a-SiO2 (4.1 OH/nm²), reaction O-H* + WCl5 → O-WCl4* + HCl at a full inhibitor layer of (dimethylamino)trimethylsilane (bound by SiMe3(NMe2) + H* → SiC3H9* + C2H7N; 2.8 per nm²), less one molecule per cell,, A = 1.45 nm², P = 10 Pa / transition-state theory on r2SCAN+rVV10 (remark: not checked against measurements; from a constrained structure, not a true saddle; one patch of a glass that a learned potential made; the slab has a lower form; with estimated vibrations) / log10(r_net / s⁻¹) per site at 250 °C, competing reactions neglected 1.2 / log10(r_net / s⁻¹) per site at 400 °C, competing reactions neglected 0.9 / log10(r_net / s⁻¹) per site at 550 °C, competing reactions neglected 0.7